First-principles data

With r²SCANh, of the electrons alone, at long wavelengths, we obtain for monoclinic HgO₅Si₂ (P2₁/c) a birefringence magnitude of 0.139 and a real part of the refractive index of 1.632.

Calculations on hexagonal B₂InMg₂ (P6₃/mmc) with r2SCAN meta-GGA yield a shear elastic modulus of 49 GPa and a tensile modulus of 123 GPa.

With HSE06, with r²SCAN's spin-orbit correction, we obtain for triclinic Ge₅Si₁₁ (P1) a calculated absorber energy bandgap (Eg) in the photodiode of 1.04 eV.

Calculations on trigonal Ga₃Mo₄SSe₁₀ (P321) with DD-r²SCANH with spin-orbit coupling yield a DD-r2SCANH minimum direct gap minus fundamental gap of 0.15 eV.

Calculations on orthorhombic CsN₂V (Cmce) with r2SCAN meta-GGA yield a shear elastic modulus of 14 GPa and a tensile modulus of 36 GPa.

With r2SCAN meta-GGA, we obtain for orthorhombic B₂Ta₅W₄ (Cmmm) a shear elastic modulus of 115 GPa and a tensile modulus of 303 GPa.

With r2SCAN meta-GGA, we obtain for monoclinic AlGaLa₂O₆ (P2₁/c) (temperature: 400) a c-axis lattice thermal conductivity at 400 K from the Boltzmann transport equation with r2SCAN of 4.33 W/mK.

With r²SCAN, for the best-conducting or the mean polarisation, we obtain for rhombohedral K₂SbZn (R3m) (remark: above a zero of ε1 at 0.82 eV that is too damped to count) an energy of the lowest-lying plasmon mode for the most conducting or the mean polarization of 8.34 eV.

With HSE06 hybrid DFT, we obtain for orthorhombic OS₂Sc₂ (Immm) a magnetic moment of 0.0 Bohr magnetons per atom.

With Boltzmann equation in r²SCAN+rVV10, we obtain for tetragonal AgAl₂SbTe₂ (I-4m2) (temperature: 300) a BTE-calculated mean phonon thermal conductivity κph at 300 K using the r²SCAN functional of 2.96 W/mK, a vdW-corrected r2SCAN phonon thermal conductivity κph in the direction of poorest heat conduction at 300 K of 1.34 W/mK, a κL,max/κL,min (r2SCAN+vdW, 300 K) of 2.8, a mean phonon Γ/ω (r2SCAN+vdW, 300 K) of 2.0 % and a coherence fraction κC/(κP + κC) at 300 K from r2SCAN BTE calculations of 2.15 %.

With r²SCAN+rVV10, we obtain for a (11-23) slab of rhombohedral Bi₃InPb₃Te₈ (R-3m) a γ_surf of 0.3 J m⁻².

With r2SCAN meta-GGA, we obtain for Gd3Au5O12 (C2/c) a V/N of 13 Å3/atom.

Calculations on AgNi2PdO4 (C2/m) (double counting: fixed, bands: r2scan, kelvin: 600) with r²SCAN+DMFT at 600 K with a fixed double counting yield a relative change in ρ at one-tenth of the assumed scattering rate of 26 % and an electronic thermal conductivity κe in the paramagnetic state at 600 K from DMFT of 10.4 W/mK.

With HSE06, on the structure from r²SCAN+U, of the electrons alone, at long wavelengths, we obtain for monoclinic Na₂NiO₄Ti (C2/c) a birefringence magnitude of 0.334 and a real part of the refractive index of 1.960.

Calculations on orthorhombic CuO₂Pd (Pmna) (temperature: 300, mass of: O, mass: 40.0) with Boltzmann equation in r²SCAN+U, with O's mass set to 40 (remark: without scattering by spins) yield a lattice thermal conductivity along the b axis at 300 K (BTE, r2SCAN+U) with the atomic mass of one element modified of 40.50 W/mK and a phonon thermal conductivity in the c direction at 300 K from the BTE with r2SCAN+U force constants and an artificial mass for one element of 43.31 W/mK.

With r²SCAN+rVV10, we obtain for a (001) slab of orthorhombic O₄SSi (Pnma) a γ_surf of 0.3 J m⁻².

With r2SCAN meta-GGA, we obtain for TlIn2S4 (I-4) a V/N of 29 Å3/atom.

With r²SCAN+U, we obtain for orthorhombic Fe₂MnO₅ (Pnnm) a density ρ of 4.09 g cm⁻³ and an E_compound − E_competing phases of 101 meV per atom.

Calculations on Tb3ThC2 (R-3m) with vdW-DF-cx yield a density ρ of 8.94 g cm⁻³, an E_compound − E_competing phases of 18 meV per atom and a D(EF) of 1.19 per eV per atom.

With r2SCAN meta-GGA, we obtain for a (201) slab of monoclinic Ge₂Li₄N₆Sr₃ (C2/m) a γ_surf of 0.5 J m⁻².

Calculations on SnWO4 (P21/c) with r2SCAN meta-GGA yield a magnetic moment of 0.0 Bohr magnetons per atom.

With HSE06 hybrid DFT, we obtain for orthorhombic FNTi (Pmmn) a calculated smallest direct gap of 1.73 eV.

With r2SCAN meta-GGA, we obtain for tetragonal BrNTi (P4/nmm) a calculated smallest direct gap of 0.93 eV.

With r2SCAN meta-GGA, we obtain for Pt3Ga7 (Im-3m) a V/N of 17 Å3/atom.